Calculated properties

Compound  Space group  Case  Theory  Remark  Energy of the pair relative to the two isolated defects [eV]
K8BC7  P2  far pair  WC  doubtful: it includes the strain energy of another functional's geometry  0.000
CoHf$_6$N$_2$Zn$_5$  Cm  small pair separation  PBEsol  -  0.018
AlCGa$_6$N$_6$  C2  small pair separation  r2SCAN+D3(BJ)-ATM  doubtful  -0.986
CoLi$_{17}$O$_{18}$  C2  middle dopant–dopant configuration  MACE-MPA-0 (machine-learned potential)  doubtful: the cells may differ in a second way, such as a distortion that only some of them made, so their differences needn't come from the stated change  -0.812
Sr9YAg4Zn2  P1  close pair  r²SCAN  doubtful: the reference from which the result counts may be unsound  -0.271
CdHf$_5$Si$_4$  P1  small pair separation  r²SCAN  doubtful  1.486
Bi$_2$Fe$_4$O$_8$S  Pm  pair in the far arrangement  r2SCAN+rVV10  not the ground state; doubtful: it includes the strain energy of another functional's geometry  0.036
AsMoNb$_5$P$_7$Ta$_2$  Cm  middle dopant–dopant configuration  HSE06  doubtful: it includes the strain energy of another functional's geometry  -0.089
GaInN$_5$OSc$_4$  P1  small pair separation  mBEEF  doubtful: it includes the strain energy of another functional's geometry  0.411
In$_2$K$_4$O$_7$PSc$_2$  P1  middle dopant–dopant configuration  MACE-MPA-0 (machine-learned potential)  -  -0.716
As$_2$CaSb$_2$Sr$_7$  Immm  small pair separation  rev-vdW-DF2  doubtful: it includes the strain energy of another functional's geometry  -0.017
Al$_7$Fe$_8$Pt  Cmmm  middle dopant–dopant configuration  EAM (force field)  doubtful: the cells may differ in a second way, such as a distortion that only some of them made, so their differences needn't come from the stated change  -0.045